DFT results

formula, symmetry, case, lab value, theory, result
PdAu4Ag3, -, "(100) film, about 10 Å thick ({110} on the underlying tetragonal axes), with Li for the outermost Ag", -, optPBE-vdW, work function 4.49 eV
Mo4STe7, P1, "neutral Te vacancy (site 7 of 7), 24-atom cell, from the pure elements", -, rVV10, formation enthalpy 2.46 eV
hexagonal Sn₃Rh₉Y₃Si₂, P-62m, "Lu_Y, 1 out of 6", -, HSE06, substitution energy E_sub -0.01 eV
L12 Al₃Sc, Pm-3m, "neutral Sc_Al, 32-site supercell, μ_Sc at the Sc-rich limit", -, r2SCAN, formation enthalpy 0.12 eV
orthorhombic Zn₆Pt₅, Immm, -, -, HSE06, D(E) averaged from about 0.4 eV below to about 0.4 eV above EF 0.182 states/eV per atom
(0 1 0)-oriented monoclinic Bi₆Y₅La surface, C2/m, 20.0 Å thick, -, optB88-vdW, calculated electronic band gap 0.00 eV
orthorhombic Sn₂Mg₂Sr, Cmme, "Pb_Sn (4-fold site), 1 out of 12", -, PBEsol, D(E) averaged from about 0.4 eV below to about 0.4 eV above EF 0.217 states/eV per atom
trigonal NiBa₂F₆, P-3m1, -, "NiBa2F6 (tetragonal, I4/mmm): ordered moment = 1.9 μB (for Ni, 4.2 K)", r2SCAN+rVV10, maximum spin magnetic moment on a single atom 1.743 Bohr magnetons
(0001)-oriented rhombohedral Nb₅Ta₂ surface, R-3m, 19.9 Å thick, -, r2SCAN, mean distance to the closest neighbouring atom 2.772 Å; slab thickness d between the centres of the outermost atoms 18.32 Å; minimum interatomic distance 2.565 Å
(0 1 0)-oriented monoclinic Zn₂SrCs₂S₄ surface, C2/m, 4.1 Å thick, -, HISS, conduction band minimum below the vacuum level 1.68 eV
(0 0 1)-oriented tetragonal NbVO₄ surface, I4₁/a, 10.1 Å thick, -, r2SCAN, net spin moment 0.33 μ_B/atom
IrNi4, I4/m, "(101) surface, 9.0 Å film", -, PBEsol, net spin moment 0.45 μ_B/atom